DFT results

r2SCAN+SOC run on ScPtPd2 (space group P4/mmm) finished: density of states within about 0.2 eV of the Fermi level = 0.698 states/eV per atom
GGA-PBEsol run on thortveitite-type Sc2Ge2O7 (space group C2/m) finished: onset of strong absorption (10 per μm) = 4.805 eV, reflectance at 589 nm = 11.71 %, refractive index at 589 nm = 2.040, extinction coefficient at 589 nm = 0.000, refractive index at 193 nm = 2.365, extinction coefficient at 193 nm = 1.081; vs expt.: refractive index 1.847
MS1 run on orthorhombic CdSn3Zn2O6 (space group Cmm2) finished: density of states within about 0.4 eV of the Fermi level = 0.124 states/eV per atom
r²SCAN run on monoclinic Pt4Ni5 (space group C2/m), ferromagnetic configuration finished: density of states within about 0.4 eV of the Fermi level = 1.074 states/eV per atom, spin polarisation near the Fermi level = -62.27 %, largest spin moment on one atom = 0.904 μB
MS0 run on rhombohedral TiNbMo2O6 (space group R3) (remark: doubtful: so small a gap may close between the k-points) finished: calculated band gap = 0.02 eV
LDA run on FeCuSi (space group Cmcm) (remark: doubtful: it includes the strain energy of another functional's geometry) finished: formation energy = -0.20 eV/atom
GGA-PBEsol run on MgVCl6 (space group R-3) finished: calculated band gap = 0.00 eV
r²SCAN run on hexagonal Hf5Sb4 (space group P63/mcm) finished: density of states within about 0.4 eV of the Fermi level = 0.527 states/eV per atom, shear modulus (Hill average) = 49.42 GPa, Young's modulus (Hill average) = 130.2 GPa, elastic constant C11 = 183.2 GPa, elastic constant C12 = 103.2 GPa, elastic constant C13 = 67.77 GPa